{"formula": "surface reaction HCHO_ads → CH2_ads + O_ads on Mo(110) with 1.7 × 10¹⁴ cm⁻² of preadsorbed C6H6", "case": "A = 1.75 nm²", "xc": "optB88-vdW//rev-vdW-DF2", "remark": "the same calculation in rev-vdW-DF2 missed its lab check on clean surfaces' barriers", "intrinsic activation energy of the surface step, from the adsorbed reactant [eV]": 0.43, "activation energy of the reverse reaction from the separately adsorbed products [eV]": 2.04}
{"formula": "elementary step CHCO* + * → CH* + CO* on Ir(100)", "xc": "r2SCAN+rVV10//rev-vdW-DF2", "remark": "the same calculation in rev-vdW-DF2 missed its lab check", "intrinsic activation energy of the surface step, from the adsorbed reactant [eV]": 0.51}
{"formula": "surface reaction HCOOH_ads → COOH_ads + H_ads on Rh(111) with 3.0 × 10¹⁴ cm⁻² of preadsorbed CH2CHCH2", "case": "A = 1.01 nm²", "xc": "RPBE//rev-vdW-DF2", "remark": "the reactant is unbound in this method, so this means little", "intrinsic activation energy of the surface step, from the adsorbed reactant [eV]": 0.56}
{"formula": "surface reaction N2O_ads → NO_ads + N_ads on Ru(0001) with 2.9 × 10¹⁴ cm⁻² of preadsorbed PF3", "case": "A = 1.02 nm²", "xc": "rev-vdW-DF2", "remark": "this method missed its lab check on clean surfaces' barriers", "intrinsic activation energy of the surface step, from the adsorbed reactant [eV]": 0.10, "activation energy of the reverse reaction from the separately adsorbed products [eV]": 2.23, "Ea,app (from the gas-phase reactant) [eV]": -1.08, "ETS(covered) − ETS(clean), both relative to the gas phase [eV]": 0.09}